Computed values

| formula | space group | case | method | result |
|---|---|---|---|---|
| CsSnGaF6 | P1 | - | GGA-PBEsol | a-axis length 5.661 Å; b 5.683 Å; cell length c 5.812 Å |
| CoNi2Cu3Al6 | Cmmm | Cd atom occupying an Al lattice site (8-fold site), Cd doping level: 4.17% | AM05 | electronic density of states near the Fermi level (within about 0.4 eV) 0.331 states/eV per atom |